the gas-phase dissociation GeH3Et → GeH3 + C2H5
functional: B2GP-PLYP-D3(BJ)//ωB97X-D3(BJ)
remark: not checked against measurements
bond dissociation energy at 0 K: 3.15 eV

the gas-phase dissociation SiCl2(NiPr2) → SiCl(NiPr2) + Cl
functional: PBE0-D3(BJ)//ωB97X-D3(BJ)
remark: not checked against measurements
bond dissociation energy at 0 K: 2.87 eV

the gas-phase dissociation Mo(CO)5(PF3) → Mo(CO)5 + PF3
functional: PBE0-D3(BJ)//ωB97X-D3(BJ)
remark: not checked against measurements
bond dissociation energy at 0 K: 1.65 eV

the gas-phase dissociation MoCl4(NMe2) → MoCl3(NMe2) + Cl
functional: B2GP-PLYP-D3(BJ)//ωB97X-D3(BJ)
remark: not checked against measurements; spin-contaminated
bond dissociation energy at 0 K: 2.29 eV